Computed values

When interstitial zinc (Zn_i) diffusion in clinopyroxene zinc metasilicate [C2/c] (ion charge: 2, path: the easiest) is calculated with HSE06 on a learned potential's paths, the migration energy ΔEm is 0.81 eV.
We ran HSE06 on interstitial oxygen (O_i) diffusion in zinc-blende gallium phosphide (net charge 0) and found that its migration barrier for 3D percolation is 2.51 eV.
When palladium vacancy migration in MgPd7Cu4 [P-1] (path: the easiest) is calculated with r2SCAN on a learned potential's paths, the migration energy ΔEm is 0.79 eV.
When interstitial fluorine (F_i) diffusion in bulk 2H-tungsten diselenide (singly negative) is calculated with RPA+ on HSE06's orbitals (remark: r2SCAN's barrier changed by -0.10 eV from the smaller supercell to the larger, so it may not be converged in the cell's size; this method missed its lab check), the activation energy for migration in the (0 0 1) plane is 1.36 eV.
We ran RPA+ on r2SCAN's orbitals on interstitial phosphorus (P_i) diffusion in zinc-blende aluminum arsenide (singly negative) and found that its migration energy Em for 3D transport is 1.02 eV.
When interstitial nitrogen (N_i) diffusion in rutile titanium dioxide (triply positive) is calculated with HSE06, the migration barrier for 3D percolation is 1.23 eV.
We ran r2SCAN+U on a learned potential's paths on calcium vacancy migration in Ruddlesden-Popper dicalcium manganate [I4_1/acd] (ion charge: 2, path: the easiest) and found that its migration energy ΔEm is 1.63 eV.
When interstitial boron (B_i) diffusion in wurtzite aluminum nitride (singly negative, unpaired electrons: 2) is calculated with HSE06 (remark: If the spin changes on the way, to 0 unpaired electrons, the barrier in r2SCAN could be as low as 0.70 eV; In HSE06 the form with 0 unpaired electrons is 0.08 eV lower, and its own barrier is 0.64 eV; this method missed its lab check), the activation energy for migration in the (0 0 1) plane is 2.00 eV.
We ran r2SCAN on a learned potential's paths on boron vacancy migration in alpha-molybdenum monoboride (path: the easiest) and found that its migration energy ΔEm is 1.02 eV.
When interstitial palladium (Pd_i) diffusion in bixbyite yttria (doubly positive, unpaired electrons: 2) is calculated with HSE06 (remark: If the spin changes on the way, to 0 unpaired electrons, the barrier in r2SCAN could be as low as 1.27 eV; If the spin changes on the way, to 0 unpaired electrons, the barrier in HSE06 could be as low as 1.28 eV), the migration barrier for 3D percolation is 1.88 eV.
When interstitial phosphorus (P_i) diffusion in α-quartz silica (singly positive) is calculated with r2SCAN (remark: The lowest form's or the saddle's largest moves, in the smaller cell and then in HSE06, add up to over 0.8 Å, so HSE06's value is less sure), the migration barrier along [0 0 1] is 0.98 eV and the upper bound to the energy barrier for migration in three dimensions is 1.11 eV.
When interstitial arsenic (As_i) diffusion in wurtzite gallium nitride (triply positive) is calculated with HSE06, the (0 0 1) in-plane migration barrier is 1.19 eV.
When interstitial nickel (Ni_i) diffusion in zinc-blende boron nitride (net charge 0) is calculated with r2SCAN (remark: this method missed its lab check), the migration energy Em for 3D transport is 1.31 eV.
When interstitial zinc (Zn_i) diffusion in zinc-blende gallium arsenide (doubly positive) is calculated with RPA+ on HSE06's orbitals, the migration energy Em for 3D transport is 0.48 eV.
We ran HSE06 on interstitial vanadium diffusion in diamond-cubic carbon (net charge 0, unpaired electrons: 1) and found that its migration barrier for 3D percolation is 1.87 eV.
When interstitial aluminum (Al_i) diffusion in zinc-blende ZnTe (triply positive) is calculated with r2SCAN (remark: In r2SCAN a form with the displaced host atom further from the guest, or the host further rearranged, lies up to 0.5 eV below the lowest compact form), the migration barrier for 3D percolation is 0.91 eV.
We ran HSE06 on vacancy-mediated silicon diffusion on the indium sublattice in zinc-blende indium phosphide (doubly negative) and found that its migration barrier for 3D percolation is 3.14 eV and its peak energy of the highest guest-atom jump is 3.14 eV.
We ran r2SCAN on B migration by the interstitial mechanism in SrTiO3 [I4/mcm] (tetragonal, charge +3) and found that its migration barrier for 3D percolation is 1.87 eV.
We ran RPA+ on HSE06's orbitals on interstitial oxygen (O_i) diffusion in β-silicon nitride (net charge 0) (remark: this method missed its lab check) and found that its migration barrier along [0 0 1] is 1.25 eV.
When interstitial iron (Fe_i) diffusion in 4H-silicon carbide (doubly positive) is calculated with CCSD(T) embedded in RPA+ (remark: At the highest saddle the closed shell isn't the lowest electronic state; If the spin changes on the way, to 4 unpaired electrons, the barrier in r2SCAN could be as low as 2.48 eV; If the spin changes on the way, to 4 unpaired electrons, the barrier in HSE06 could be as low as 2.27 eV; If the spin changes on the way, to 2 unpaired electrons, the barrier in r2SCAN in the smaller cell could be as low as 2.63 eV; this method missed its lab check), the activation energy for migration in the (0 0 1) plane is 3.35 eV.
When Ga migration by the interstitial mechanism in ZrO2 (monoclinic, charge +3) is calculated with RPA+ on HSE06's orbitals (remark: this method missed its lab check), the activation energy for migration in the (1 0 0) plane is 2.45 eV.
We ran r2SCAN on interstitial tungsten (W_i) diffusion in hexagonal lanthana (net charge +6) and found that its (0 0 1) in-plane migration barrier is 1.96 eV and its upper bound to the energy barrier for migration in three dimensions is 2.83 eV.
When interstitial platinum (Pt_i) diffusion in platinum [Fm-3m] (path: the easiest) is calculated with r2SCAN on a learned potential's paths, the migration energy ΔEm is 0.83 eV.
We ran r2SCAN on Zr migration by the vacancy mechanism in Au [Fm-3m] (fcc, on Au's site, paired with a vacancy of Au) and found that its migration barrier for 3D percolation is 1.28 eV, its peak energy of the highest guest-atom jump is 1.28 eV, its activation energy for diffusion (Ea) is 1.62 eV, its energy of vacancy formation is 0.46 eV and its solute–vacancy pair binding energy (negative = repulsive) is 0.12 eV.